Within r²SCAN, the barium molybdenum sulfide BaMoS3 (Pm) is found to have a magnetic moment of 0.00 μ_B/atom.
Within r2SCAN+U, the potassium iron gallium oxide K4Fe3GaO8 (Cc) is found to have a magnetic moment of 0.00 μ_B/atom.
Within HSEsol, CdCu2SiTe2Se2 (Fmm2) is found to have a magnetic moment of 0.00 μ_B/atom.
Within r2SCAN+U, the gallium molybdenum oxide GaMoO3 (R-3) is found to have a magnetic moment of 0.00 μ_B/atom.
Within r²SCAN, the protactinium chromium silicide Pa2CrSi2 (Immm) is found to have a magnetic moment of 0.00 μ_B/atom.
Within r2SCANh, cubic barium zirconate (Pm-3m) is found to have a magnetic moment of 0.00 μ_B/atom.
Within r2SCAN+U, the copper iron fluoride CuFeF6 (R32) is found to have a magnetic moment of 0.00 μ_B/atom.
HfYGe2N5 (C2/m) was studied in r²SCAN, where its magnetic moment equals 0.00 μ_B/atom.